Computed values

DFT-PBE run on W2S3Te, sheet (remark: doubtful) finished: IP = 4.87 eV
DFT-PBEsol run on aluminum antimonide (AlSb), two-dimensional crystal finished: IP = 5.15 eV